First-principles data

We ran LDA on Mg3As2 (Pn-3m) (+2.4% biaxial strain in the (001) plane, other dimensions held) and found that its strain energy is 10.20 meV per atom and its average in-plane stress (tensile positive) is 2.868 GPa. We ran LDA on PtPdSi₂ (Pmn2₁) (-3% [100] uniaxial strain) and found that its distance from Pd to its farthest first-shell neighbor is 2.893 Å and its ⟨ε_⊥⟩ is 1.133 %.